Simulation summary

compound  symmetry  functional  result  experiment
chalcopyrite CdGeAs2  I-42d  PBE+D3  elastic tensor component C$_{33}$ 75.7 GPa; elastic tensor component C$_{44}$ 38.0 GPa; elastic tensor component C$_{66}$ 36.1 GPa  C33 86.6 GPa (single crystal), C44 43.2 GPa (single crystal), C66 40.8 GPa (chalcopyrite, single crystal, 290 K, ultrasonic wave velocity)
MnBaF$_4$  Cmc2$_1$, #36  rev-vdW-DF2  spin moment per Mn atom 4.08 μ_B  ordered moment 4.8 μB (for Mn, neutron diffraction)